Simulation summary

| Crystal | Space group | System | Method | Remark | Result |
|---|---|---|---|---|---|
| AuSn8Sb | C222 | +2.25% biaxial strain in the (001) plane, other dimensions held | DFT-PBE | - | D(E) averaged from about 0.2 eV below to about 0.2 eV above EF 0.500 states/eV per atom; ΔE vs. the undeformed cell 8.602 meV per atom; avg. in-plane stress (+ = tension) 2.029 GPa |
| Ca₂AsVO₆ | I4/m | - | DFT-PBE | doubtful: the run may have ended in a false, metastable or unconverged electronic or spin state | D(E) averaged from about 0.2 eV below to about 0.2 eV above EF 0.447 states/eV per atom; spin polarization near the Fermi level 88.51 %; maximum atom-resolved spin moment 1.352 μB |
| HfNbTi2Si4 | Pmmm | - | DFT-PBE | - | D(E) averaged from about 0.2 eV below to about 0.2 eV above EF 0.581 states/eV per atom |
| PdNiGeSi | Pmn21 | - | DFT-PBE | - | D(E) averaged from about 0.2 eV below to about 0.2 eV above EF 0.278 states/eV per atom |
| HfTiVN3 | P3m1 | +1.6% biaxial strain in the (10-10) plane | WC | - | D(E) averaged from about 0.2 eV below to about 0.2 eV above EF 0.508 states/eV per atom |
| Ti₄CN₃ | P4/mmm | -2% [001] uniaxial strain | DFT-PBE | - | D(E) averaged from about 0.2 eV below to about 0.2 eV above EF 0.388 states/eV per atom; ΔE vs. the undeformed cell 6.392 meV per atom; longitudinal stress in uniaxial tension (+) or compression (−) -11.00 GPa |
| Cu₂TaN₂Br | P-6m2 | - | DFT-PBE | - | D(E) averaged from about 0.2 eV below to about 0.2 eV above EF 0.723 states/eV per atom |
| copper gallium tin oxide (CuGaSn₂O₆) | R3 | - | DFT-r2SCAN | doubtful | D(E) averaged from about 0.2 eV below to about 0.2 eV above EF 0.143 states/eV per atom |